We ran optB86b-vdW on r2SCAN geometries on diffusion of interstitial Mn in zirconium (space group P6₃/mmc, #194) (remark: not checked against measurements; activation energies built on it missed their lab check) and found that its activation energy for migration in the [001] direction is 0.34 eV and its migration barrier in all three dimensions is 0.34 eV. We ran RPBE on r2SCAN geometries on diffusion of interstitial Sn in zirconium diboride (space group P6/mmm, #191) (remark: not checked against measurements; a lower path may be missing) and found that its in-plane migration barrier, (001) plane is 3.45 eV, its E_m (3D), upper bound is 6.30 eV and its migration barrier for purely interstitial diffusion, without occupying a host lattice site is 2.12 eV. We ran rev-vdW-DF2 on diffusion of the interstitial H in bulk NiAl (remark: the same calculation in r2SCAN missed its lab check) and found that its E_m is 0.51 eV. We ran RPBE on r2SCAN geometries on Nb migration by the interstitial mechanism in Ta4N5 (space group I4/m) (remark: not checked against measurements) and found that its activation energy for migration in the [001] direction is 4.94 eV, its E_m (3D), upper bound is 5.01 eV and its solution energy at the highest saddle point, relative to bulk Nb is 5.71 eV. When diffusion of the pair of substitutional Cl and a vacancy on Si sites along the Σ11 (113)[1-10] symmetric tilt grain boundary in fluorite CoSi2 is calculated with RPBE (remark: not checked against measurements; a lower path may exist), the migration barrier E_m, [11̄0] direction is 2.09 eV, the migration barrier E_m, [332̄] direction is 2.09 eV, the lowest-direction migration energy relative to bulk is 0.48 eV and the migration barrier in the easiest direction minus the bulk's, plus the segregation energy is -1.59 eV. When diffusion of interstitial Sn in tungsten carbide (space group P6̄m2, #187) is calculated with PBEsol on r2SCAN geometries (remark: not checked against measurements), the in-plane migration barrier, (001) plane is 2.65 eV and the solution energy at the highest saddle point, relative to bulk Sn is 16.33 eV. We ran optB86b-vdW on r2SCAN geometries on vacancy-assisted Ni migration in molybdenum monocarbide (space group P6̄m2, #187) (on C's site, paired with a vacancy of C) (remark: not checked against measurements; activation energies built on it missed their lab check) and found that its in-plane migration barrier, (001) plane is 1.85 eV, its E_m (3D), upper bound is 4.10 eV and its peak energy of the highest impurity–vacancy exchange step, measured from the most strongly bound impurity–vacancy pair is 0.27 eV. When diffusion of interstitial Pd in titanium (space group P6₃/mmc, #194) is calculated with RPBE on r2SCAN geometries (remark: not checked against measurements; a lower path may be missing; activation energies built on it missed their lab check), the in-plane migration barrier, (001) plane is 0.33 eV and the E_m (3D), upper bound is 0.35 eV. When the O–vacancy pair moving on the N sublattice in cubic boron nitride (path: the lowest for long-range travel, charge +2) is calculated with HSE06 (remark: the pair may not be bound; not checked against measurements), the migration energy is 7.02 eV. We ran r²SCAN on the Ca–vacancy pair moving on the Mg sublattice in periclase (magnesia) (path: the lowest for long-range travel, charge -2) (remark: not checked against measurements) and found that its migration energy is 2.35 eV, its volume of migration, defined as +∂E_m/∂p is 3.0 Å^3, its lowest slope of migration energy vs. tensile biaxial strain in the (001) plane among hop orientations is -154 meV/%, its strain derivative of the migration barrier for biaxial strain in the (001) plane (tensile positive), maximum over orientations is 13 meV/%, its min. dE_m/dε over orientations (uniaxial stress ∥ [110], tensile ε > 0) is -215 meV/% and its upper limit over orientations of the slope of hopping barrier versus tensile strain, uniaxial loading along [110] is 69 meV/%. We ran PBEsol on diffusion of the interstitial O along the coincidence interface of tetragonal MoSi2(110) with Ti-terminated TiN(111) (matched at 4:9 surface cells, rotated by 0.1°, TiN strained by 0.9% and 0.6%) (remark: the same calculation in r2SCAN missed its lab check; an idealized interface) and found that its migration barrier E_m, [1̄11] direction is 1.57 eV, its migration energy in the plane, orthogonal to [1̄11] is 1.57 eV, its lowest-direction migration energy relative to bulk is 0.70 eV and its migration barrier in the easiest direction minus the bulk's, plus the segregation energy is -2.88 eV. When diffusion of the pair of substitutional B and a vacancy on Si sites along the (211) twin boundary in C11b WSi2 is calculated with PBEsol (remark: not checked against measurements), the migration barrier E_m, [12̄0] direction is 1.89 eV, the migration barrier E_m, [215̄] direction is 1.89 eV and the lowest-direction migration energy relative to bulk is 1.20 eV.